Compound	Space group	Method	Remark	ΔH_mix relative to Cu2Sb2O2SSe (P4mm) and Cu2La2O2SSe (P4mm) [meV atom⁻¹]
Cu2LaSbO2SSe	Imm2, orthorhombic	B3PW91	doubtful: it includes the strain energy of another functional's geometry	-50.95